| Crystal | Space group | Method | Result |
|---|---|---|---|
| Sc3Au4Si2 | C2/m | r2SCAN meta-GGA | shear modulus 49.1 GPa; Young's modulus 130 GPa; Poisson ratio 0.32; density 9.95 g/cm³; hydrostatic bulk modulus 112 GPa; universal anisotropy index 0.44 |
| Y3ScSi2 | Immm, #71 | r2SCAN meta-GGA | interband ε2 (3 eV) 9.7; interband ε2 (5 eV) 8.8 |
| Cs2VI5 | Fmm2, #42 | r²SCAN+U+rVV10 shifted to the HSE06 gap | refractive index at 589 nm (along a) 2.17; refractive index at 589 nm (along b) 2.06; refractive index at 589 nm (along c) 2.11 |
| Li2BaTcCl8 | P-1 | r²SCAN+rVV10 | nearest neighbours (Li–Cl) 2.32 Å; nearest neighbours (Tc–Cl) 2.34 Å; nearest neighbours (Ba–Cl) 3.10 Å |